| formula | space group | case | method | remark | result |
|---|---|---|---|---|---|
| ordered AlSe0.5S0.5 | - | freestanding sheet | PET-OMat-S+D3(BJ) (machine-learned potential) | - | in-plane ⟨Y_2D⟩ 74.42 N/m |
| AgNbCl6 | - | sheet, on the lattice of NaNbCl6 | HSE06@PBE | - | calculated E_g (direct) 3.225 eV |
| InGaAl2N4 | Cm | -1.2% uniaxial strain along [010] | SCAN | - | calculated E_g (direct) 2.239 eV |
| rhombohedral CsGeCl3 | - | +0.75% (0001) biaxial strain | GW (G0W0@LDA) | - | calculated band-gap energy 3.79 eV |
| CoPtNi2Al4 | I4/mmm | - | r2SCAN+rVV10 | - | calculated band-gap energy 0.00 eV |
| Ti4V3N7 | C2/m | ε_[100] = -1%, uniaxial | r2SCAN | - | volume 9.1 Å³/atom |
| Pd3Sn | Pmmn | - | PBEsol | - | DOS near E_F (about ±0.2 eV) 0.370 states/eV per atom |
| Ag5CuSn2 | Immm | - | r2SCAN | doubtful: it includes the strain energy of another functional's geometry | ΔH_f 0.14 eV/atom |
| ordered As2Se1.5S1.5 | - | freestanding sheet, uniaxial Δa/a_0 = +4% at fixed transverse dimensions, with a the shortest lattice vector | PBE | doubtful | CBM depth below vacuum 3.64 eV |
| Cd3PSb | Pmm2 | - | PBE | - | DOS near E_F (about ±0.2 eV) 0.181 states/eV per atom |
| YMn7O12 | Im-3 | - | PBE+U | - | volume 10.7 Å³/atom |
| TiMoTe4 | P-6m2 | ε_[1-100] = +1%, uniaxial | LDA | - | DOS near E_F (about ±0.2 eV) 0.339 states/eV per atom |